Computed values

r²SCAN gives BCoNU [P4/nmm] a density of 11.86 g/cm³, an energy above competing phases of -18 meV/atom, a cohesive energy of 6.23 eV/atom and a states at Fermi level of 0.51 per eV per atom.
r2SCAN+rVV10 predicts that Ca₃Cl₉Sb [Pm3̄m] has a density of 3.00 g/cm³, an energy above competing phases of 179 meV/atom and a cohesive energy of 3.74 eV/atom.
LAK gives BeCa₂P₂ [Ibam] a density of 2.49 g/cm³.
r²SCAN gives ArF₆Tl₂ [Fm3̄m] a density of 5.74 g/cm³, an energy above competing phases of 80 meV/atom and a cohesive energy of 2.76 eV/atom.
vdW-DF-cx gives F₂NbSe₂ [C2/m] a density of 4.80 g/cm³ and an energy above competing phases of 126 meV/atom.
r2SCAN+U gives Sr2La2Ni2O7 [C2/m] a density of 6.24 g/cm³ and an energy above competing phases of 33 meV/atom.
r2SCAN+U predicts that Sr2NiPoO6 [I4/m] has a density of 6.79 g/cm³ and an energy above competing phases of 6 meV/atom.
r²SCAN predicts that FPSrZn [P4/nmm] has a density of 4.64 g/cm³, an energy above competing phases of -8 meV/atom and a cohesive energy of 4.00 eV/atom.
Experiment gives BiO4Ta (phase not stated) a density of 9.149 g/cm³ (from XRD lattice parameters). r²SCAN gives BiO₄Ta [Cmc2₁] a density of 9.05 g/cm³, an energy above competing phases of 20 meV/atom and a cohesive energy of 6.01 eV/atom.
As measured, GeO2 (amorphous) has a density of 3.64 g/cm³. rev-vdW-DF2 predicts that GeO₂ [P3̄1m] has a density of 3.48 g/cm³ and an energy above competing phases of 152 meV/atom.
r²SCAN gives Ge₂HfSc [Amm2] a density of 8.26 g/cm³, a cohesive energy of 5.32 eV/atom and a states at Fermi level of 0.337 per eV per atom.
As measured, Bi2Te3 (R-3m) has a density of 7.73 g/cm³ (tetradymite). rev-vdW-DF2 gives rhombohedral Bi₂Te₃ a density of 7.56 g/cm³ and an energy above competing phases of -46 meV/atom.
r2SCAN+U predicts that Fe₂O₇SrY₂ [P4₂/mnm] has a density of 5.50 g/cm³ and an energy above competing phases of 3 meV/atom.
In experiments on MnO2 (phase not stated), the density is 5.02 g/cm³ and the cohesive energy is 1299.1 kJ/mol (298.15 K, atomisation enthalpy at 298 K). r²SCAN gives gamma-MnO₂ [C2/m] a density of 5.01 g/cm³, an energy above competing phases of 7 meV/atom and a cohesive energy of 4.97 eV/atom.
GGA-PBE gives Cs₂TaTe₃ [Imm2] a density of 5.54 g/cm³, an energy above competing phases of 8 meV/atom and a cohesive energy of 3.51 eV/atom.
GGA-PBE gives CrO2Cl2 [Pmmn] a density of 1.52 g/cm³, an energy above competing phases of -61 meV/atom and a cohesive energy of 3.93 eV/atom.
As measured, AgInTe2 (I-42d) has a density of 6.12 g/cm³ (chalcopyrite, X-ray). r²SCAN gives AgInTe₂ [I4̄2d] a density of 5.82 g/cm³ and an energy above competing phases of -45 meV/atom.
r2SCAN+rVV10 gives Cl₂F₄HfTl₂ [I4/mmm] a density of 6.54 g/cm³, an energy above competing phases of 132 meV/atom and a cohesive energy of 4.65 eV/atom.
GGA-PBE gives ScNiAs [F-43m] a density of 5.97 g/cm³ and a cohesive energy of 4.93 eV/atom.
Experiment gives SrF2 (Fm-3m) a density of 4.24 g/cm³ (theoretical full density) and a cohesive energy of 5.3 eV per atom. r²SCAN gives Ni2In-type SrF2 [P63/mmc] a density of 4.97 g/cm³, an energy above competing phases of 139 meV/atom and a cohesive energy of 5.29 eV/atom.
r2SCAN+U gives F₇FeMnNa [C2/c] a density of 3.06 g/cm³.
r²SCAN predicts that Ca₂La₃Pb₃ [P6₃/mcm] has a density of 6.76 g/cm³, an energy above competing phases of -6 meV/atom, a cohesive energy of 3.82 eV/atom and a states at Fermi level of 0.13 per eV per atom.
r²SCAN predicts that AuI₄KO₁₂ [P1] has a density of 5.20 g/cm³, an energy above competing phases of -8 meV/atom and a cohesive energy of 2.87 eV/atom.
r²SCAN gives IrMgSc₂ [Fm3̄m] a density of 6.87 g/cm³, an energy above competing phases of 41 meV/atom, a cohesive energy of 4.82 eV/atom and a states at Fermi level of 0.86 per eV per atom.